DFT results

| compound | symmetry | functional | remark | formation energy [eV per atom] |
|---|---|---|---|---|
| Ca3GeN3 | R-3 | DFT (LDA) | doubtful: it includes the strain energy of another functional's geometry | -1.10 |
| Mg2SrP2O8 | P-3 | rMS-RPBEl | doubtful: it includes the strain energy of another functional's geometry | -2.63 |
| Cd3LiRbO4 | Cm | GAM | doubtful: it includes the strain energy of another functional's geometry | -1.02 |
| CdHg3Se4 | I-42m | DFT (LDA) | - | -0.30 |
| Ga3In3PAs5 | Cm | PET-OMAD-S (machine-learned potential) | - | -0.24 |
| Ir2SbAsS2 | P21 | DFT-PBEsol | - | -0.58 |
| FeWV2 | Fm-3m | DFT (LDA) | doubtful: it includes the strain energy of another functional's geometry | -0.13 |
| Al2In4PAs5 | P1 | DFT-PBEsol | - | -0.27 |
| Nb2Zr2C3 | C2/m | DFT-PBEsol | - | -0.82 |
| ordered Hf0.2Zr0.8S0.2Se1.8 | Cm | rev-vdW-DF2 | - | -1.40 |
| Pd10Mn | C2/m | DFT-PBEsol | - | -0.07 |
| Mg3Zn5O8 | Pm | DFT-PBEsol | - | -1.94 |
| B5PAs2Sb2 | Imm2 | r²SCAN+SOC | doubtful: it includes the strain energy of another functional's geometry | 0.08 |
| ordered Mg2Si0.5Ge0.5O4 | F-43m | DFT-r2SCAN | - | -2.85 |
| NaTeAsO5 | P-1 | PBEsol+D3(BJ) | doubtful: it includes the strain energy of another functional's geometry | -1.40 |
| Cd3Zn3Te2S2Se2 | Cm | DFT-HSE06 | - | -0.72 |